At the DFT-PBE level, a (110)-oriented germanium-IV surface (7.5 Å film, hydrogen-capped) shows a surface energy relative to the bulk and H2 molecules of 0.397 J/m².
According to DFT (LDA), a (001)-oriented monoclinic ordered Si₀.₅Ge₀.₅ surface in C2/c (8.3 Å film, hydrogen-capped) (remark: doubtful: it includes the strain energy of another functional's geometry) has a surface energy relative to the bulk and H2 molecules of 0.230 J/m².
At the DFT (LDA) level, a (101̄0)-oriented 4H-carborundum surface (10.7 Å film, hydrogen-capped) (remark: doubtful: it includes the strain energy of another functional's geometry) shows a surface energy relative to the bulk and H2 molecules of -0.295 J/m².
At the DFT (LDA) level, a (101̄1)-oriented elemental silicon-XII surface (15.1 Å film, hydrogen-capped) (remark: doubtful: it includes the strain energy of another functional's geometry) shows a surface energy relative to the bulk and H2 molecules of -0.043 J/m².
According to RPBE, a (0001)-oriented rhombohedral ordered Sn₀.₅Ge₀.₅ surface in R3̄m (14.1 Å film, hydrogen-capped) (remark: doubtful: it includes the strain energy of another functional's geometry) has a surface energy relative to the bulk and H2 molecules of 0.326 J/m².
At the DFT (LDA) level, the (111) face of cubic carbon (C) in Fd3̄m (8.2 Å film, hydrogen-capped) (remark: doubtful: it includes the strain energy of another functional's geometry) shows a surface energy relative to the bulk and H2 molecules of -1.060 J/m².